Calculated properties

gaseous phenol by ωB97X-D3(BJ) => net charge on the OH group from Hirshfeld population analysis -0.02 e, partial charge (Hirshfeld) of the C not bound to any H 0.06 e, lowest net Hirshfeld charge on any CH fragment -0.03 e, Hirshfeld charge of the most positive CH group -0.01 e
gaseous CF3CH2OH, name: 2,2,2-trifluoroethanol by ωB97X-D3(BJ) => net charge on the OH group from Hirshfeld population analysis -0.04 e, net charge on the CH2 group from Hirshfeld population analysis 0.10 e, partial charge (Hirshfeld) of the C not bound to any H 0.20 e, Hirshfeld partial charge on each fluorine atom -0.08 e
gaseous HCOOH⁺, doublet, cation of: formic acid by ωB97X-D3(BJ) => net charge on the OH group from Hirshfeld population analysis 0.28 e, net charge on the CH group from Hirshfeld population analysis 0.56 e, partial charge (Hirshfeld) of the O not bound to any H 0.16 e, Hirshfeld spin on the OH unit 0.05, Hirshfeld spin on the CH unit 0.10, Hirshfeld spin population on the O atom not bonded to H 0.85